At the DFT-r2SCAN level, a (011) slab of orthorhombic strontium orthosilicate shows a surface energy of 0.94 J/m2. According to PBE0, YAP (yttrium orthoaluminate) has a theoretical band gap of 8.20 eV. According to HSE06 with spin-orbit coupling where it matters, at 300 K, germanium disulfide (I-42d, tetragonal) has a density-of-states mass of the holes in HSE06 of 0.98 mₑ. At the DFT-HSE06 level, LiGdS2 (R-3m) (remark: with a line 79% as strong at 212 cm⁻¹) shows a frequency of the strongest Raman line in HSE06 of 278 cm⁻¹. At the r2SCAN, for the best-conducting or the mean polarisation level, La3Pd4Zn7 (Immm, orthorhombic) shows an energy of the lowest plasmon for the best-conducting or the mean polarisation of 12.07 eV. At the r2SCAN with the coupling to phonons level, Ga4Se3S2 (C2/m, monoclinic) shows a Sommerfeld coefficient γ in r2SCAN, with any correction for spin-orbit coupling of 6.13 mJ/(mol K²). At the Boltzmann equation in r2SCAN level, Cr2SiO5 (I41/amd, tetragonal) (temperature: 300) shows a mean width of the phonons, as a share of their frequency, in r2SCAN at 300 K of 0.8 % and a share of the lattice thermal conductivity that is tunnelling between modes at 300 K by the Boltzmann equation in r2SCAN of 2.13 %. According to DFT-r2SCAN, Ca3Al2Si3O12 (Ia-3d) (remark: without LO-TO splitting) has a highest zone-center phonon of 1008 cm-1.